* amorphous SiOCN with 11 at.% H (Si40O40N18C10H14 model), one H2O molecule, at one cell's bottleneck, in a ring of 9 Si, 2 C, 2 N and 5 O atoms, centred 2.24 Å from the nearest atom of the undisturbed glass, closest contact O to H 2.26 Å: r2SCAN on r2SCAN+rVV10 geometries (remark: not checked against measurements; the glass is a bond-switching model; for the intact gas, which may also react with the glass) barrier to permeation (highest point of the easiest path through the glass, relative to the free gas) 0.25 eV, barrier to diffusion (highest point of the easiest path through the glass, relative to the lowest site) 0.85 eV
* Si4O5N2 glass, one Ar atom, passing through a ring of 7 Si, 3 N and 4 O at one periodic cell's bottleneck, centred 2.16 Å from the nearest atom of the undisturbed structure, closest contact 2.50 Å between Ar of the gas and O of the glass: r2SCAN on r2SCAN+rVV10 geometries (remark: not checked against measurements; a learned potential made the glass) barrier to permeation (highest point of the easiest path through the glass, relative to the free gas) 2.79 eV, barrier to diffusion (highest point of the easiest path through the glass, relative to the lowest site) 2.58 eV
* hydrogenated amorphous silicon carbide (SiC:H) with 42% H (modelled as Si40C44H60), one Ar atom, at one cell's bottleneck, centred 1.6 Å from the nearest atom of the undisturbed glass, closest contact Ar to H 2.02 Å: PBE0-D3(BJ) on r2SCAN+rVV10 geometries (remark: not checked against measurements; the glass is a bond-switching model) barrier to permeation (highest point of the easiest path through the glass, relative to the free gas) 1.27 eV, barrier to diffusion (highest point of the easiest path through the glass, relative to the lowest site) 1.21 eV
* Ta2O5 glass, one H2O molecule, in the limiting constriction of one cell, whose centre lies 1.58 Å from the nearest atom of the undistorted network, shortest contact 1.45 Å for H···O: PBE0-D3(BJ) on r2SCAN+rVV10 geometries (remark: not checked against measurements; a learned potential made the glass; bonds of the glass change; for the intact gas, which may also react with the glass; the gas reacts beyond the saddle; one of the path's saddles is unconfirmed, so the barrier may be too low; a lower path may be missing) barrier to permeation (highest point of the easiest path through the glass, relative to the free gas) 1.63 eV, barrier to diffusion (highest point of the easiest path through the glass, relative to the lowest site) 2.29 eV
* a-SiOC (9 at.% C, H-free, Si42C10O64 supercell), one CO molecule, migration bottleneck of one amorphous cell, 12 Si, 1 C and 11 O in the ring, nearest atom of the unperturbed glass 2.84 Å from the centre, shortest contact C···O = 2.85 Å: r2SCAN on r2SCAN+rVV10 geometries (remark: not checked against measurements; the glass is a bond-switching model; for the intact gas, which may also react with the glass) barrier to permeation (highest point of the easiest path through the glass, relative to the free gas) 0.05 eV, barrier to diffusion (highest point of the easiest path through the glass, relative to the lowest site) 0.15 eV
* HfSiO4 glass, one triplet O2 molecule, at the bottleneck of one cell, ring of 3 Hf, 4 Si and 7 O atoms, centered 1.56 Å from the nearest atom of the unperturbed glass, shortest contact O–O 2.44 Å: PBE0-D3(BJ) on r2SCAN+rVV10 geometries (remark: not checked against measurements; a learned potential made the glass; the search can miss sites where the gas takes an electron or reacts) barrier to permeation (highest point of the easiest path through the glass, relative to the free gas) 1.80 eV, barrier to diffusion (highest point of the easiest path through the glass, relative to the lowest site) 2.03 eV
* borophosphosilicate glass with a 3:2:14 molar ratio of boron to phosphorus to silicon (model composition Si28B6P4O75), one He atom, at one cell's bottleneck, in a ring of 5 Si, 3 B, 1 P and 9 O atoms, centred 1.91 Å from the nearest atom of the undisturbed glass, closest contact He to B 2.22 Å: PBE0-D3(BJ) on r2SCAN+rVV10 geometries (remark: not checked against measurements; the glass is a bond-switching model) barrier to permeation (highest point of the easiest path through the glass, relative to the free gas) 0.34 eV, barrier to diffusion (highest point of the easiest path through the glass, relative to the lowest site) 0.40 eV
* organosilicate glass (SiCOH) with CH3/Si = 2/3 (Si27C18O45H54 model), one H2O molecule, passing through one cell's bottleneck ring (7 Si, 7 O), centered 2.22 Å from the nearest glass atom before insertion, nearest contact H···H = 1.95 Å: rev-vdW-DF2 on r2SCAN+rVV10 geometries (remark: not checked against measurements; the glass is a bond-switching model; a lower path may be missing) barrier to permeation (highest point of the easiest path through the glass, relative to the free gas) 0.20 eV, barrier to diffusion (highest point of the easiest path through the glass, relative to the lowest site) 0.64 eV
* SiO2 glass of ordinary density modelled by the bond-switching method, one triplet O2 molecule, at the bottleneck of one simulation cell, in a ring of 7 Si and 7 O, centered 2.46 Å from the nearest atom of the unperturbed glass, shortest O–O contact 2.52 Å: r2SCAN+rVV10 (remark: this method missed its lab check on average over such films; the glass is a bond-switching model; the search can miss sites where the gas takes an electron or reacts) barrier to permeation (highest point of the easiest path through the glass, relative to the free gas) 0.40 eV, zero-point correction to the barrier to permeation 0.05 eV
* amorphous Si3N4, one Kr atom, at one cell's bottleneck, in a ring of 5 Si and 5 N atoms, centred 1.85 Å from the nearest atom of the undisturbed glass, closest contact Kr to Si 2.23 Å: r2SCAN on r2SCAN+rVV10 geometries (remark: not checked against measurements; a learned potential made the glass; bonds of the glass change; a lower path may be missing) barrier to permeation (highest point of the easiest path through the glass, relative to the free gas) 10.97 eV, barrier to diffusion (highest point of the easiest path through the glass, relative to the lowest site) 6.98 eV
* methyl-terminated OSG (SiCOH) with Me/Si = 1.0 (Si22C22O33H66 cell), one NH3 molecule, closest guest–host pair H···H at 2.21 Å, in one cell's bottleneck centred 1.79 Å from the nearest atom of the glass without the guest: PBE0-D3(BJ) on r2SCAN+rVV10 geometries (remark: not checked against measurements; the glass is a bond-switching model; what the saddle joins is unconfirmed; the barrier is only a lower bound for its path; a lower path may be missing) barrier to permeation (highest point of the easiest path through the glass, relative to the free gas) 0.03 eV, barrier to diffusion (highest point of the easiest path through the glass, relative to the lowest site) 0.48 eV
* hydrogenated amorphous silicon, with 10% H (modelled as H12Si108), one HF molecule, at one cell's bottleneck, in a ring of 11 Si atoms, centred 1.46 Å from the nearest atom of the undisturbed glass, closest contact H to H 1.22 Å: r2SCAN on r2SCAN+rVV10 geometries (remark: not checked against measurements; a learned potential made the glass; for the intact gas, which may also react with the glass; a lower path may be missing) barrier to permeation (highest point of the easiest path through the glass, relative to the free gas) 1.21 eV, barrier to diffusion (highest point of the easiest path through the glass, relative to the lowest site) 1.29 eV